First-principles data

Cs2HgBr4 (P21/c) by r2SCAN+rVV10 -> mh* (3° from a) 0.85 m_e, hole eff. mass (b direction) 11 m_e, hole mass 3° off the ab-plane normal 23 m_e
monoclinic CsRb3Zn2Pb2 (Pm) by DFT-r2SCAN -> valence-band hole effective mass at an angle of 19° to c 0.96 m_e, hole eff. mass (b direction) 1.9 m_e, m* of holes at 19° from the normal to (100) 3.2 m_e